DFT results

formula	symmetry	theory	closest interatomic contact involving hafnium [angstrom]
monoclinic HfO2	P21/c	PBE	2.052
Hf2N2O	C2/m, monoclinic	r²SCAN	2.044